First-principles data

AuCoS2 in P63/mmc, (11-20) surface, 5.0 Å film / HSEsol / calculated E_g^dir 0.676 eV